{"compound": "tetragonal K3BeF5", "space_group": "I4/mcm", "method": "r2SCAN", "nearest-neighbour Be–F distance [angstrom]": 1.55, "nearest-neighbour K–F distance [angstrom]": 2.60}
{"compound": "orthorhombic Ta4VFe3", "space_group": "Pmmm", "method": "r2SCAN", "modulus of elasticity in shear [GPa]": 71.9, "tensile modulus [GPa]": 193, "ν": 0.35, "theoretical density [g/cm3]": 13.4, "bulk modulus of elasticity [GPa]": 208, "A^U": 0.17}
{"compound": "orthorhombic Cs3CdI5", "space_group": "Pnma", "method": "r2SCAN+rVV10 shifted to the HSE06 gap", "direct absorption onset at α = 1 μm⁻¹ [eV]": 4.02, "calculated absorption onset relative to the band gap [eV]": 0.13, "direct absorption onset at α = 10 μm⁻¹ [eV]": 4.47, "direct contribution to the absorption coefficient at 589 nm [per μm]": 0.00, "theoretical maximum power conversion efficiency of a 0.5 μm thick solar cell from direct absorption [%]": 0.0}
{"compound": "tetragonal Hf4RhIn", "space_group": "P4/mmm", "method": "r2SCAN", "real part of the dielectric function at 633 nm": 5.7, "ε2 at 633 nm": 28}
{"compound": "SrCa2Rh6P6", "space_group": "Immm", "method": "r2SCAN", "reflectance at 450 nm [%]": 45, "reflectance at 550 nm [%]": 44, "reflectance at 633 nm [%]": 49, "reflectance at 650 nm [%]": 49}
{"compound": "orthorhombic ordered RaTe0.75Se0.25", "space_group": "Cmmm", "method": "r2SCAN+rVV10 shifted to the HSE06 gap", "calculated absorption onset relative to the band gap [eV]": 0.23, "direct absorption onset at α = 10 μm⁻¹ [eV]": 3.09, "direct contribution to the absorption coefficient at 589 nm [per μm]": 0.00, "theoretical maximum power conversion efficiency of a 0.5 μm thick solar cell from direct absorption [%]": 6.6}
{"compound": "Na2MgUTe4", "space_group": "P2/m", "method": "HSE06", "calculated Eg^dir [eV]": 1.76}
{"compound": "PdPtBi4", "space_group": "P4/mmm", "method": "r2SCAN+rVV10", "volume per atom [Å³ per atom]": 25.9}
{"compound": "InGa12Al6", "space_group": "R-3m", "method": "r2SCAN", "ωp [eV]": 5.81, "rms Fermi velocity ⟨v_F²⟩^(1/2) [×10⁵ m/s]": 8.27, "resistivity–mean free path product (ρλ) [×10⁻¹⁶ Ω m²]": 12.9, "minimum plasma energy ħω_p [eV]": 5.48, "largest principal value of ωp [eV]": 5.96, "product of resistivity and electron mean free path along the most favourable axis [×10⁻¹⁶ Ω m²]": 12.3}
{"compound": "rhombohedral K2Mn(CO3)2", "space_group": "R-3m", "method": "r2SCAN+U", "B/G ratio": 2.74, "P-wave velocity VP [km/s]": 5.46, "S-wave velocity VS [km/s]": 2.71, "mean acoustic wave velocity [km/s]": 3.04, "Debye temperature (ΘD) [K]": 389, "glass limit of κ_lat [W/mK]": 1.1}
{"compound": "Sc3FeGa5", "space_group": "Amm2", "method": "r2SCAN", "net magnetic moment μ [μB per atom]": 0.19}
{"compound": "triclinic CaAl2Si2O8", "space_group": "P-1", "method": "r2SCAN", "electron effective mass m* [m_0]": 0.49}
{"compound": "monoclinic LiInCl4", "space_group": "C2/m", "method": "r2SCAN+rVV10", "mean Bader atomic volume of lithium [Å³]": 3.6, "mean Bader atomic volume of indium [Å³]": 13.6, "mean Bader atomic volume of chlorine [Å³]": 30.1}
{"compound": "EuMnOS", "space_group": "P63mc", "method": "r2SCAN", "stiffness matrix element C11 [GPa]": 117, "stiffness matrix element C12 [GPa]": 52.3, "stiffness matrix element C13 [GPa]": 51.0, "stiffness matrix element C33 [GPa]": 79.5, "stiffness matrix element C44 [GPa]": 38.7}
{"compound": "monoclinic Tl2PdF4", "space_group": "C2/m", "method": "r2SCAN", "E_f [eV per atom]": -1.73}
{"compound": "rhombohedral KNdTe2", "space_group": "R-3m", "method": "r2SCAN+rVV10", "⟨q_Bader⟩(K) [e]": 0.79, "⟨q_Bader⟩(Nd) [e]": 1.79, "⟨q_Bader⟩(Te) [e]": -1.29}
{"compound": "hexagonal Sr4Pt9Al13", "space_group": "P-6m2", "method": "r2SCAN", "ε″ (interband, 0.5 eV)": 116, "ε″ (interband, 0.75 eV)": 60, "ε″ (interband, 1 eV)": 38, "ε″ (interband, 1.25 eV)": 29, "ε″ (interband, 1.5 eV)": 21, "ε″ (interband, 2 eV)": 15}
{"compound": "rhombohedral CoSc2SnO6", "space_group": "R3", "method": "r2SCAN+U", "electron effective mass in the ab plane [m_0]": 0.57, "c-axis electron effective mass [m_0]": 0.68}
{"compound": "monoclinic La2CuFeO6", "space_group": "C2/m", "method": "r2SCAN+U", "volume per atom [Å³ per atom]": 11.8}
{"compound": "tetragonal Ba3Np2N6", "space_group": "I4/mmm", "method": "r2SCAN", "Ba 5p orbital occupancy per atom": 5.9, "Ba 5p-band center vs. EF (occupied states) [eV]": -12.10, "Np 6d orbital occupancy per atom": 2.2, "Np 6d-band center vs. EF (occupied states) [eV]": -3.02, "Np 5f orbital occupancy per atom": 3.9, "Np 5f-band center vs. EF (occupied states) [eV]": -1.24}
{"compound": "cubic ZnZr2Se4", "space_group": "Fd-3m", "method": "r2SCAN", "unscreened free-carrier plasma energy ħω_p [eV]": 2.84, "lowest-energy plasmon [eV]": 1.49, "above-plasmon transparency window width [eV]": 0.00, "solar absorptivity of the opaque material [%]": 62, "light transmittance τv of a 10 nm layer [%]": 65, "⟨ε2^inter⟩ (800–2500 nm)": 7.5}
{"compound": "orthorhombic Ca3Ag3Zn8", "space_group": "Immm", "method": "r2SCAN", "Ag 4d orbital occupancy per atom": 9.9, "Ag 4d-band center vs. EF (occupied states) [eV]": -5.09, "Zn 3d orbital occupancy per atom": 10, "Zn 3d-band center vs. EF (occupied states) [eV]": -7.49}
{"compound": "monoclinic ZrMnP", "space_group": "P2_1/m", "method": "r2SCAN", "E_f [eV per atom]": -1.08}
{"compound": "NaCa3Sb2H", "space_group": "Immm", "method": "r2SCAN+SOC", "spin-splitting energy ΔE (VB) [meV]": 0.00, "k-linear spin-splitting coefficient of the valence band [eV Å]": 0.00, "SOC-induced conduction-band spin splitting [meV]": 0.00, "k-linear conduction-band spin-splitting coefficient [eV Å]": 0.00}